Simulation summary

At the MACE-MPA-0 (machine-learned potential) level, rock-salt YBi (Fm-3m) shows a shear modulus (Hill average) of 30.46 GPa, a Young's modulus (Hill average) of 76.38 GPa, an elastic constant C11 of 121.0 GPa, an elastic constant C12 of 17.02 GPa, an elastic constant C44 of 20.98 GPa and a Poisson's ratio (Hill average) of 0.254.

At the PET-MAD-S 1.6 (machine-learned potential) level, AlBGaInSb4 (Cm) shows a shear modulus (Hill average) of 31.08 GPa, a Young's modulus (Hill average) of 78.29 GPa, a highest zone-centre vibration of the computed cell of 488.0 cm⁻¹, an energy of mixing from InGaAl2Sb4 and InGaB2Sb4 in the Cm structure of 38.29 meV/atom, a Poisson's ratio (Hill average) of 0.259 and a Vickers hardness (empirical estimate) of 4.694 GPa.

According to PET-OMat-S (machine-learned potential), AlAsGa3In2Sb5 (Cm) has a shear modulus (Hill average) of 24.38 GPa, a Young's modulus (Hill average) of 61.47 GPa, a highest zone-centre vibration of the computed cell of 304.6 cm⁻¹ and an energy of mixing from In2Ga3AlAs6 and In2Ga3AlSb6 in the Cm structure of 12.88 meV/atom.

According to MACE-MPA-0 (machine-learned potential), Al2As2GaIn3Sb4 (Cm) has a shear modulus (Hill average) of 22.76 GPa, a Young's modulus (Hill average) of 59.02 GPa, a highest zone-centre vibration of the computed cell of 310.4 cm⁻¹, an energy of mixing from Ga2AlAsSb2 and In2AlAsSb2 in the Cm structure of -0.955 meV/atom, a Poisson's ratio (Hill average) of 0.296 and a Vickers hardness (empirical estimate) of 3.437 GPa.

At the EAM (force field) level, AgAl2Ni (R3m) (remark: doubtful: it relaxed to a cell whose proportions differ from the given one's by over 8%) shows a shear modulus (Hill average) of 36.17 GPa, a Young's modulus (Hill average) of 97.51 GPa, an elastic constant C11 of 168.0 GPa, an elastic constant C12 of 86.83 GPa, an elastic constant C13 of 74.76 GPa and an elastic constant C33 of 155.9 GPa.

At the SevenNet-0 (machine-learned potential) level, AgPrScZn (P4mm) shows a shear modulus (Hill average) of 16.24 GPa, a Young's modulus (Hill average) of 44.57 GPa, an elastic constant C11 of 72.62 GPa, an elastic constant C12 of 49.95 GPa, an elastic constant C13 of 49.43 GPa and an elastic constant C33 of 79.74 GPa.

According to PBE, Al3As4In2Sb (R3m) has a shear modulus (Hill average) of 30.58 GPa, a Young's modulus (Hill average) of 77.35 GPa, an elastic constant C11 of 100.6 GPa, an elastic constant C12 of 33.92 GPa and an elastic constant C13 of 28.60 GPa.

At the MACE-MPA-0 (machine-learned potential) level, AsK4PZn (R3m) shows a shear modulus (Hill average) of 7.74 GPa, a Young's modulus (Hill average) of 19.77 GPa, an elastic constant C11 of 27.33 GPa, an elastic constant C12 of 7.55 GPa, an elastic constant C13 of 7.35 GPa and an elastic constant C33 of 34.03 GPa.